1. LaCo₄Si (Cmmm, #65): MACE-MPA-0 (machine-learned potential) average volume per atom 14.4 Å^3/atom